Formula & Space group & System & Theory & Result \\
\hline
Ba2LuPO6 & Fm-3m & +1.6% biaxial strain in the (001) plane, other dimensions held & DFT (PBEsol) & energy relative to the unstrained structure 7.556 meV/atom; direction-averaged in-plane stress σ$_{ip}$ (positive for tension) 5.835 GPa \\
In$_5$PAs$_4$ & #119 & under biaxial strain of +1.2% in the (001) plane & GFN1-xTB (tight binding) & energy relative to the unstrained structure 1.238 meV/atom; direction-averaged in-plane stress σ$_{ip}$ (positive for tension) 0.588 GPa \\
lithium sodium indium chloride (Li$_2$NaInCl$_6$) & #146 & -2.4% biaxial strain in (10$\bar{1}$0), no Poisson relaxation & r2SCAN+D3(BJ) & energy relative to the unstrained structure 5.742 meV/atom; direction-averaged in-plane stress σ$_{ip}$ (positive for tension) -1.894 GPa \\
monoclinic NiTi & - & uniaxial strain ∥ [100]: -2% & PET-OMAD-S (machine-learned potential) & energy relative to the unstrained structure 1.910 meV/atom; uniaxial stress (tension positive) -2.157 GPa \\